Simulation summary

Calculations on cubic strontium zirconate with GW (G0W0 from PBE) yield a calculated minimum vertical band gap of 5.302 eV.
Calculations on LiCaAuAl (F-43m) with SevenNet-l3i5 (machine-learned potential) yield an incompressibility of 51 GPa.
With PBEsol, we obtain for a nanosheet of MoZrS$_4$ (both in-plane lattice constants changed by +1%) an average nearest-neighbor distance of 2.443 Å, a distance between the outermost atomic planes of 3.157 Å, a shortest Zr–neighbor distance in the first coordination shell of 2.522 Å and a first-shell Zr bond distance (max.) of 2.606 Å.
With PBEsol, we obtain for Sc$_2$InBN$_4$ (Cm, no. 8) (+1.5% (010) biaxial strain) (remark: without LO-TO splitting) a highest phonon wavenumber at q = 0 (without LO–TO splitting) of 981 cm⁻¹.
Calculations on MoW$_2$TaS$_8$ (Pmm2, no. 25) (-1% strain applied along the [100] axis) with LDA yield a N(E) within ~0.4 eV of E$_F$ of 0.272 states/eV per atom, an E$_{strained}$ − E$_{unstrained}$ of 1.232 meV/atom and a uniaxial tensile stress (negative in compression) of -2.412 GPa.
Calculations on Cu$_5$Co$_9$ (P3m1, no. 156) with r2SCAN (remark: doubtful: it includes the strain energy of another functional's geometry) yield a ΔE$_f$ of 0.08 eV per atom.
Calculations on alpha-germanium nitride with HSE06@PBE yield a calculated minimum vertical band gap of 3.766 eV.
Calculations on Y2O3 (R-3c) (-1.5% biaxial strain in the (0001) plane) with PBE yield a m$_e$* of 0.48 m0.
Calculations on Al$_2$AsSb (R3m, no. 160) (-1% strain applied along the [11-20] axis) with PBE0 yield a calculated VBM–CBM gap of 1.71 eV.
With PBEsol, we obtain for Ga$_4$N$_3$As (Pmm2, no. 25) (remark: doubtful: it includes the strain energy of another functional's geometry) a ΔE$_f$ of -0.27 eV per atom.
With PBE, we obtain for Nb2WVO8 (C2/m) (remark: not the ground state) a mean atomic volume of 11.5 A^3/atom.
Calculations on Ni2GeO4 (Fd-3m) (-0.75% biaxial strain in the (001) plane) with mBJ yield a calculated VBM–CBM gap of 3.43 eV.